DFT results

monoclinic AlBi8Lu7O32 (C2, no. 5)
functional: r²SCAN
volume: 12.4 Å³ per atom

rhombohedral WBi6O12 (R-3, no. 148), (10-10)-oriented surface
functional: r²SCAN
surface energy: 0.29 J/m²

cubic Cd3IrLa3 (Fd-3m, no. 227)
functional: r²SCAN
energy of formation: -0.55 eV per atom

tetragonal Zn2K3F7 (I4/mmm, no. 139)
functional: r2SCAN+rVV10
density: 3.72 g/cm³
energy above competing phases: -1 meV/atom
cohesive energy: 3.93 eV/atom

orthorhombic Sc3GeSe2 (Immm, no. 71), (105)-oriented surface
functional: r²SCAN
work function: 3.28 eV

monoclinic In2Y4O9 (P2_1/c, no. 14)
functional: HSE
calculated least direct gap: 3.75 eV
calculated band gap with spin-orbit coupling: 3.75 eV

Ag3HfF7 (Cm)
functional: r2SCAN+rVV10
net moment: 0.00 μB per atom

SrAu6 (I4/mmm)
functional: r²SCAN
shear modulus: 22 GPa
Young's modulus: 62 GPa

lithium niobite (NbLiO2), Fe at an interstitial site (Fe_i)
functional: the study of a defect in HSE06 (with r2SCAN's lattice and size correction)
defect's donor level by HSE06, below the conduction-band bottom: 0.49 eV
defect's acceptor level by HSE06, above the valence-band top: 2.24 eV
defect's deepest level by HSE06, from the nearer band edge: 1.08 eV

wurtzite ZnO (P63mc), Ga on Zn's site
functional: a hydrogen-like model (on r2SCAN's band mass)
remark: a hydrogen-like estimate
defect's donor level by HSE06, below the conduction-band bottom: 0.03 eV
defect's deepest level by HSE06, from the nearer band edge: 0.03 eV

CrTaO4 (Cmmm)
functional: HSE
volume: 10.8 Å³ per atom

tetragonal ZnPd7Sm8Sb16 (I-4m2, no. 119)
functional: r²SCAN
remark: 4f levels left out
calculated band gap: 0.00 eV